{"formula": "monoclinic HfO₂", "case": "C interstitial defect (Cᵢ), M_tot = 0 μ_B at q = +2, M_tot = 1 μ_B at q = +1", "xc": "HSE06", "remark": "the host also self-traps holes; such barriers missed their lab check, and real ones can be far lower", "classical activation energy for hole capture at charge +1, from the CC diagram [eV]": 0.56, "activation barrier for capture of a hole at charge +1, Marcus model [eV]": 0.69}